Computed values

ScNiAl (0001) in P-62m, #189, treated as non-magnetic by DFT (r2SCAN) -> surface energy per unit area 1.75 J/m²